Simulation summary

Compound, Space group, Case, Method, Remark, Result
ordered Sc0.125Al0.875N, Cm, "substitutional iridium on the scandium site (Ir_Sc), ordered alloy", r²SCAN, -, "net atomic charge of Ir from Bader analysis, defect charge state -3 -0.65 e; net atomic charge of Ir from Bader analysis, defect charge state -4 -1.21 e"
monoclinic hafnium oxide, -, "substitutional aluminum on the hafnium site (Al_Hf), charge state +1", r2SCAN + T-matrix, not checked against measurements; the defect's scattering is probably a little low; a charged defect's resonance can depend on the cell's size; the host's anharmonic force constants fit less well than usual, "frequency of the lowest phonon-scattering resonance, sharp or broad, determined from scattering phase shifts 2.0 THz"
3C-silicon carbide, -, "complex of substitutional boron on the silicon site and substitutional phosphorus on the silicon site (B_Si–P_Si), 3C polytype, charge 0, Cs symmetry, local vibrational mode: the highest of 4, mostly of atoms other than the defect's P and B, in a phonon gap", RPBE at r2SCAN's lattice, "its lab check passed, but had no case like this", harmonic wavenumber ν̃ 718 cm^-1
amorphous In-Zn oxide (In:Zn = 1:3), -, "19 O atoms (those within 4 Å of the defect) at an O vacancy with one H 4.1 Å away (charge -1; as H on metal; the missing O was bonded to 1 In and 3 Zn; the metals nearest to the vacant site are In at 1.4 Å, Zn at 1.8 Å, Zn at 2.1 Å, Zn at 2.7 Å and Zn at 3.3 Å)", r²SCAN, "not checked against measurements; a learned potential made the glass; it may ionize in a larger cell; metals trap two of the electrons, and in HSE06 such forms are almost never as stable as charge +1; without the cell's charged background, about 0.2 eV higher per unit of positive charge", "mean O 1s binding energy shift in the initial-state approximation, relative to the same atoms without the defect -0.15 eV"
Ga dangling bond (backed by three N) with Mg in place of the Ga near the interface of HfO2 on GaN(0001), -, "Ga-face GaN(0001)/HfO2, interface no. 1, 0.7 Å on the GaN side", HSE06, one site in one model; a hybrid's energy for a metal is a doubtful reference; not checked against measurements, passivation reaction energy (negative if exothermic) exchanging atoms with hcp Mg and α-Ga (Fermi level at mid-gap of GaN) -0.54 eV
single Co adatom on the Ru(0001) surface alloy with 25 at.% Ge in the outermost layer, -, -, r2SCAN+rVV10, this method missed its lab check on metal adatoms; the slab's magnetism may be an artefact; the added element's arrangement is assumed, energy of adsorption from the free atom (negative for stable adsorption) -3.600 eV
Sn–N bond breaking by HF2⁻(aq) in the SnF3-NHSn(OH)3 cluster model of an oxidized Sn nitride surface, -, "3 additional explicit water molecules, 1 M etchant, pathway in which the metal first binds the incoming group", ωB97M-V/C-PCM//B3LYP-D4, "this method missed its lab check; the metal has fewer neighbors than in many solids, so may react far more easily than its film; the metal may hold too few waters; ωB97M-V's barriers on metals are below measured ones; forms with a further bridge, which can be much lower, were left out", Gibbs energy of activation at 25 °C taken as the largest increase from the reactants or any preceding minimum 105.5 kJ/mol; log10 of the per-bond transition state theory rate in s⁻¹ at 25 °C in 1 M etchant -5.7
amorphous phase of In-Ga-Zn-O with 1:2:1 cation stoichiometry, -, "O atom (bonded to 2 Ga and 1 Zn; 2.85 Å from the defect) at an O vacancy (charge +2; the missing O was bonded to 1 In and 3 Ga; nearest metals In at 2.0 Å, Ga at 2.3 Å, Ga at 2.3 Å, Ga at 2.6 Å and Ga at 3.4 Å)", HSE06 on r2SCAN geometries, such values missed their lab check; a learned potential made the glass; includes a lasting rearrangement of the glass, ¹⁷O quadrupole coupling constant (C_Q) 5.69 MHz